CaMn2Ge2 (001) in I4/mmm, #139 by r2SCAN => work function Φ 2.63 eV
Sc3Pd4In (211) in Im-3m, #229 by r2SCAN => work function Φ 3.46 eV
CuHgSe2 (102) in I-42d, #122 by r2SCAN => work function Φ 5.65 eV
VO2(B) in C2/m, (001) surface by r2SCAN+U+rVV10 => work function Φ 6.19 eV; vs measured: VO2 (P21/c): work function 4.81 eV
L21 ScPt2Sn (110) by r2SCAN => work function Φ 4.15 eV
IrSb in P63/mmc, (20-21) surface by PBEsol => work function Φ 4.58 eV
cubic perovskite KBiO3 in Pm-3m, (100) surface by r2SCAN+rVV10 => work function Φ 5.24 eV
Dy2Cu12Ga5 (10-10) in R-3m, #166 by r2SCAN => work function Φ 4.32 eV
Ti2SnC MAX phase in P63/mmc, (10-12) surface by r2SCAN => work function Φ 3.39 eV
K2AuHg (10-1) in P2_1/m, #11 by r2SCAN => work function Φ 1.67 eV
Ti2AlSb3 (113) in P-4m2, #115 by r2SCAN => work function Φ 4.44 eV
Mo2NiP (11-2) in P2_1/m, #11, spin polarization neglected by r2SCAN => work function Φ 4.63 eV